TiSn3S6Se2 [R-3m], Cl substituting for Se, 1 in 4 | vdW-DF2 | calculated widest gap near the Fermi level: 0.370 eV | calculated gap between filled and empty levels: 0.000 eV
SnGeSi$_{4}$N$_{8}$ [I-4, No. 82] | r2SCAN | calculated widest gap near the Fermi level: 3.156 eV | calculated gap between filled and empty levels: 3.156 eV
Mg2C [Fm-3m], Cd substituting for Mg, 1 in 32 | r2SCAN+rVV10 | calculated widest gap near the Fermi level: 1.122 eV | calculated gap between filled and empty levels: 1.122 eV
LiNbO3-type ZnGeO3 [R3c], Na substituting for Zn, 1 in 8 | PBEsol (remark: doubtful: the moment doesn't fit the electron count, so bands are partly filled on this k-mesh) | calculated widest gap near the Fermi level: 1.712 eV | calculated gap between filled and empty levels: 0.000 eV